vdW-DF2 gives monoclinic BAl$_3$As$_2$P$_2$ (Pm) (remark: doubtful) a directional harmonic mean hole mass ⟨1/m$_h$*⟩⁻¹ of 0.461 m0. DFT-PBEsol predicts that monoclinic Lu$_2$ScAlO$_6$ (C2/m) (-3% uniaxial strain along [010]) has a directional harmonic mean hole mass ⟨1/m$_h$*⟩⁻¹ of 1.101 m0, a strain energy of 8.239 meV/atom and a uniaxial normal stress (compression negative) of -8.040 GPa. TASK gives rhombohedral COSe (R3m) (at 4 GPa) a directional harmonic mean hole mass ⟨1/m$_h$*⟩⁻¹ of 1.728 m0. rVV10 gives triclinic C$_7$H$_6$FN$_3$O$_4$S$_2$ (P1) (remark: doubtful) a directional harmonic mean hole mass ⟨1/m$_h$*⟩⁻¹ of 5.687 m0. MS2 gives rhombohedral Li$_2$SiSeO$_6$ (R3) (on the lattice of Li2SiTeO6) a directional harmonic mean hole mass ⟨1/m$_h$*⟩⁻¹ of 2.846 m0. DFT (LDA) gives orthorhombic YScGaN$_3$ (Imm2) (at 5 GPa) a directional harmonic mean hole mass ⟨1/m$_h$*⟩⁻¹ of 0.464 m0. TASK gives monoclinic InSiGe$_2$C$_3$N (Pm) a directional harmonic mean hole mass ⟨1/m$_h$*⟩⁻¹ of 0.502 m0. HLE17 predicts that Sn2Ta2O7 (C2/m) has a directional harmonic mean hole mass ⟨1/m$_h$*⟩⁻¹ of 0.974 m0. rVV10 gives triclinic C$_2$H$_7$N$_3$O$_2$ (P$\bar{1}$) (remark: doubtful) a directional harmonic mean hole mass ⟨1/m$_h$*⟩⁻¹ of 3.919 m0. DFT-PBEsol gives orthorhombic Ga$_5$AlP$_2$As$_4$ (Pmm2) (+5.4% shear strain between [010] and [001]) a directional harmonic mean hole mass ⟨1/m$_h$*⟩⁻¹ of 0.150 m0, a strain energy of 11.38 meV/atom and a shearing stress (τ) of 3.090 GPa. rVV10 predicts that C22I14 (C2/m) (remark: doubtful) has a directional harmonic mean hole mass ⟨1/m$_h$*⟩⁻¹ of 1.244 m0. DFT-PBEsol gives tetragonal Na$_2$ZnSiSe$_4$ (I$\bar{4}$) (at 4 GPa) a directional harmonic mean hole mass ⟨1/m$_h$*⟩⁻¹ of 0.432 m0. PBEsol+SOC predicts that SrZnYTaO6 (F-43m) has a directional harmonic mean hole mass ⟨1/m$_h$*⟩⁻¹ of 0.692 m0. rev-vdW-DF2 gives α-nitrogen (N) (+2.25% shear strain between [001] and [110]) (remark: doubtful) a directional harmonic mean hole mass ⟨1/m$_h$*⟩⁻¹ of 7.306 m0. hybrid DFT (HSE06) predicts that CdHfO3 (R-3) (on the lattice of CaHfO3) (remark: doubtful) has a directional harmonic mean hole mass ⟨1/m$_h$*⟩⁻¹ of 1.816 m0. optB88-vdW predicts that Sn2Cd4Se3Te3 (Cm) has a directional harmonic mean hole mass ⟨1/m$_h$*⟩⁻¹ of 0.537 m0. rMS-RPBEl predicts that tetragonal Li$_2$TlICl$_2$ (I$\bar{4}$2m) has a directional harmonic mean hole mass ⟨1/m$_h$*⟩⁻¹ of 1.364 m0. HSE06+D3(BJ) gives C6H4ClNO (P21) (at 1.5 GPa) (remark: doubtful) a directional harmonic mean hole mass ⟨1/m$_h$*⟩⁻¹ of 7.338 m0. DFT-PBEsol predicts that Fr2PdF6 (Fm-3m) has a directional harmonic mean hole mass ⟨1/m$_h$*⟩⁻¹ of 3.465 m0, an arithmetic mean of the Voigt and Reuss shear moduli of 6.66 GPa, a Young's modulus E in the Hill approximation of 17.72 GPa, an elastic stiffness constant C$_{11}$ of 26.02 GPa and an elastic stiffness constant C$_{12}$ of 12.99 GPa. As measured, unstrained ZnS (phase not stated) has a hole mass of 0.59 m_e. vdW-DF-C09 gives 15R-ZnS (R3m) (+0.75% uniaxial strain along [0001]) a directional harmonic mean hole mass ⟨1/m$_h$*⟩⁻¹ of 0.433 m0. DFT (r2SCAN) predicts that Mg5HgS4Se2 (P3m1) (-4.5% biaxial strain in the (11-20) plane, other dimensions held) has a directional harmonic mean hole mass ⟨1/m$_h$*⟩⁻¹ of 0.567 m0, a median optical transition energy of 7.109 eV, a strain energy of 41.10 meV/atom and an average in-plane stress (tensile positive) of -6.368 GPa. DFT (LDA) gives triclinic C$_4$H$_{10}$Se (P1) a directional harmonic mean hole mass ⟨1/m$_h$*⟩⁻¹ of 4.532 m0. r2SCAN+D3(BJ) predicts that trigonal Zn$_2$Al$_2$S$_2$Se$_3$ (P$\bar{3}$m1) has a directional harmonic mean hole mass ⟨1/m$_h$*⟩⁻¹ of 0.534 m0. DFT (r2SCAN) gives monoclinic Bi$_3$SbS$_3$ (P2$_1$/m) (+1% biaxial strain in the (100) plane) a directional harmonic mean hole mass ⟨1/m$_h$*⟩⁻¹ of 0.327 m0, a strain energy of 1.112 meV/atom and an average in-plane stress (tensile positive) of 0.574 GPa.